Q: What does r2SCAN give for a cobalt substitutional on rhodium in cubic Laves phase LaRh2 (substituted fraction x = 1/16)?
A: The lattice constant a is 7.628 Å, the mean distance from the doped site to its 6 nearest neighbours is 2.614 Å and the change in volume per atom is -0.941 %.

Task: estimate the LDA result for tetragonal CrPdAu2 in P4/mmm, No. 123.
Answer: net magnetic moment 1.04 μB per atom

Task: estimate the HSE06 result for YAgSeTe in C2/m.
Answer: volume 27.3 Å³ per atom

Q: What does r2SCAN+D4 give for a sheet of monoclinic Ga4Se3S in Cm, No. 8 (2L) (remark: doubtful)?
A: The ionization potential is 5.88 eV.

Q: What does PET-OMAD-S (machine-learned potential) give for the hexagonal SrZn2(10-11) surface in P6/mmm, No. 191 (14.2 Å slab)?
A: The surface energy is 0.47 J/m².

Q: What does PBEsol give for neutral interstitial boron in tetragonal Sr2CaCu2 in P4/mbm, No. 127 (30-site supercell)?
A: The density of states within about 0.4 eV of the Fermi level is 0.666 states/eV per atom.

Task: estimate the r2SCAN+SOC result for the monoclinic Tl2Cu2ZrS4(010) surface in C2/m, No. 12 (7.4 Å slab) (remark: doubtful: it includes the strain energy of another functional's geometry).
Answer: surface energy 0.45 J/m²

Q: What does MACE-MPA-0 (machine-learned potential) give for the tetragonal MgLaSn(100) surface in P4/nmm, No. 129 (4.6 Å slab)?
A: The surface energy is 0.80 J/m².

Q: What does r2SCAN+D3(BJ) give for orthorhombic Pd5CuGa6 in Cmmm, No. 65?
A: The formation energy is -0.49 eV per atom.

Q: What does PET-OMat-S (machine-learned potential) give for Ni substituting for Co in CoAgAl2 in I-4m2 (1 in 9)?
A: The substitution energy is -0.36 eV.

Task: estimate the BEEF-vdW result for tetragonal Fe3Co2 in I4/mmm, No. 139.
Answer: density of states within about 0.2 eV of the Fermi level 0.682 states/eV per atom, spin polarisation near the Fermi level -63.20 % and largest spin moment on one atom 2.712 μB

Q: What does r2SCAN+rVV10 give for a lead substitutional on gallium (next to 3 As and 1 P) in triclinic InGa3PAs3 in P1, No. 1 (substituted fraction x = 1/12) (remark: doubtful)?
A: The substitution energy is 1.72 eV.